compound & symmetry & theory & result \\
\hline
Li₂AmBr₆ & P3̄1m & r2SCAN+rVV10 & mean Bader charge on lithium atoms 0.91 e; mean Bader charge on americium atoms 1.94 e; mean Bader charge on bromine atoms -0.63 e \\
Ni₅GeO₄(BO₃)₂ & Pmc2₁ & r2SCAN+U & mean Bader charge on nickel atoms 1.33 e; mean Bader charge on germanium atoms 2.46 e; mean Bader charge on boron atoms 2.41 e; mean Bader charge on oxygen atoms -1.39 e \\
Ba12SrAu7 & R-3 & r²SCAN & mean Bader charge on barium atoms 0.84 e; mean Bader charge on strontium atoms 1.40 e; mean Bader charge on gold atoms -1.63 e \\
Na₅LuMo₄O₁₆ & I4₁/a & r²SCAN & mean Bader charge on sodium atoms 0.90 e; mean Bader charge on lutetium atoms 2.31 e; mean Bader charge on molybdenum atoms 2.74 e; mean Bader charge on oxygen atoms -1.11 e \\
Sr2La4Bi3N2 & I4/mmm & r2SCAN+rVV10 & mean Bader charge on strontium atoms 1.41 e; mean Bader charge on lanthanum atoms 1.53 e; mean Bader charge on bismuth atoms -1.79 e; mean Bader charge on nitrogen atoms -1.80 e \\
La₅Pd₅Cu₂ & C2/m & r²SCAN & mean Bader charge on lanthanum atoms 1.43 e; mean Bader charge on palladium atoms -1.22 e; mean Bader charge on copper atoms -0.51 e \\
CePd2Sn4 & Cmcm & r²SCAN & mean Bader charge on cerium atoms 1.41 e; mean Bader charge on palladium atoms -0.75 e; mean Bader charge on tin atoms 0.02 e \\
La4InGa3 & R-3m & r²SCAN & mean Bader charge on lanthanum atoms 1.20 e; mean Bader charge on indium atoms -1.05 e; mean Bader charge on gallium atoms -1.25 e \\
Ti₆Sb₂N & P3̄m1 & r²SCAN & mean Bader charge on titanium atoms 0.89 e; mean Bader charge on antimony atoms -1.69 e; mean Bader charge on nitrogen atoms -1.94 e \\
BaGa₂Te₄ & I422 & r2SCAN+rVV10 & mean Bader charge on barium atoms 1.44 e; mean Bader charge on gallium atoms 0.71 e; mean Bader charge on tellurium atoms -0.72 e \\
Ag₂HgSeCl₂ & Cmc2₁ & r2SCAN+rVV10 & mean Bader charge on silver atoms 0.53 e; mean Bader charge on mercury atoms 0.50 e; mean Bader charge on selenium atoms -0.32 e; mean Bader charge on chlorine atoms -0.62 e \\
PrIrGe₂ & Immm & r²SCAN & mean Bader charge on praseodymium atoms 1.59 e; mean Bader charge on iridium atoms -1.27 e; mean Bader charge on germanium atoms -0.16 e \\
Cu2SiSe3 & Imm2 & r²SCAN & mean Bader charge on copper atoms 0.42 e; mean Bader charge on silicon atoms 1.88 e; mean Bader charge on selenium atoms -0.91 e \\
Ce4MgTi3O12 & P-1 & r2SCAN+U & mean Bader charge on cerium atoms 2.12 e; mean Bader charge on magnesium atoms 1.75 e; mean Bader charge on titanium atoms 2.15 e; mean Bader charge on oxygen atoms -1.39 e \\
pyrochlore terbium titanate & - & r²SCAN & mean Bader charge on terbium atoms 2.22 e; mean Bader charge on titanium atoms 2.38 e; mean Bader charge on oxygen atoms -1.32 e \\
MgTiZnIn & Pmmm & r²SCAN & mean Bader charge on magnesium atoms 1.51 e; mean Bader charge on titanium atoms 0.86 e; mean Bader charge on zinc atoms -1.06 e; mean Bader charge on indium atoms -1.31 e \\
Y₂Pt₂Ga & Immm & r²SCAN & mean Bader charge on yttrium atoms 1.72 e; mean Bader charge on platinum atoms -1.64 e; mean Bader charge on gallium atoms -0.17 e \\
Y₃PS₆ & Cmc2₁ & r²SCAN & mean Bader charge on yttrium atoms 2.05 e; mean Bader charge on phosphorus atoms 0.87 e; mean Bader charge on sulfur atoms -1.17 e \\
AcCdIO₆ & P312 & r²SCAN & mean Bader charge on cadmium atoms 1.35 e; mean Bader charge on actinium atoms 2.43 e; mean Bader charge on iodine atoms 3.65 e; mean Bader charge on oxygen atoms -1.24 e \\
ScF3 & P6/mmm & r²SCAN & mean Bader charge on scandium atoms 2.29 e; mean Bader charge on fluorine atoms -0.76 e \\
K₃In₂RhO₆ & C2/m & r²SCAN & mean Bader charge on potassium atoms 0.82 e; mean Bader charge on indium atoms 1.85 e; mean Bader charge on rhodium atoms 1.29 e; mean Bader charge on oxygen atoms -1.24 e \\
YPd₃Si₂ & C2/m & r²SCAN & mean Bader charge on yttrium atoms 1.80 e; mean Bader charge on palladium atoms -0.77 e; mean Bader charge on silicon atoms 0.26 e \\
Sc₂ZnAl₃ & P6₃/mmc & r²SCAN & mean Bader charge on scandium atoms 1.36 e; mean Bader charge on zinc atoms -1.36 e; mean Bader charge on aluminum atoms -0.45 e \\
SrCuMnS₃ & P2₁/m & r²SCAN & mean Bader charge on strontium atoms 1.54 e; mean Bader charge on copper atoms 0.51 e; mean Bader charge on manganese atoms 1.32 e; mean Bader charge on sulfur atoms -1.12 e \\
IrP₂O₇ & P1̄ & r²SCAN & mean Bader charge on iridium atoms 2.01 e; mean Bader charge on phosphorus atoms 3.88 e; mean Bader charge on oxygen atoms -1.40 e \\
La₃Rh₈Au & R3̄m & r²SCAN & mean Bader charge on lanthanum atoms 1.49 e; mean Bader charge on rhodium atoms -0.45 e; mean Bader charge on gold atoms -0.82 e \\
In₅Se₅Cl & P2₁/m & r2SCAN+rVV10 & mean Bader charge on indium atoms 0.99 e; mean Bader charge on selenium atoms -0.84 e; mean Bader charge on chlorine atoms -0.73 e \\
Lu(NH₃)Cl₃ & P1̄ & r2SCAN+rVV10 & mean Bader charge on lutetium atoms 2.15 e; mean Bader charge on nitrogen atoms -1.26 e; mean Bader charge on hydrogen atoms 0.44 e; mean Bader charge on chlorine atoms -0.73 e \\
Ca3Pd5Zn6 & Pmmn & r²SCAN & mean Bader charge on calcium atoms 1.40 e; mean Bader charge on palladium atoms -0.94 e; mean Bader charge on zinc atoms 0.08 e \\
IrPd5 & P-6m2 & r²SCAN & mean Bader charge on iridium atoms -0.01 e; mean Bader charge on palladium atoms 0.00 e \\
C₁₇H₁₁NO & Pc & r2SCAN+rVV10 & mean Bader charge on carbon atoms 0.10 e; mean Bader charge on hydrogen atoms 0.06 e; mean Bader charge on oxygen atoms -1.15 e; mean Bader charge on nitrogen atoms -1.29 e \\
TiCr3Ni12 & P4/mmm & r²SCAN & mean Bader charge on titanium atoms 1.45 e; mean Bader charge on chromium atoms 0.84 e; mean Bader charge on nickel atoms -0.33 e \\